Calculated properties

Within vdW-DF3-opt1, O-site Se (site 1 of 2) in rhombohedral Ca2ZrPbO6 in R3 (site fraction 1/24) is found to have a calculated largest spacing between adjacent energy levels near the Fermi level of 1.486 eV and a calculated E_LUMO − E_HOMO of 1.486 eV.
In-site Pb (site 2 of 2) in orthorhombic CdIn2Se4 in Fmm2 (site fraction 1/8) was studied in HSE06 hybrid DFT, where its calculated largest spacing between adjacent energy levels near the Fermi level equals 0.619 eV and its calculated E_LUMO − E_HOMO equals 0.000 eV. Experiment gives undoped CdIn2Se4 (α) a band gap of 1.61 eV (83 K, indirect, unpolarized, photoconductivity).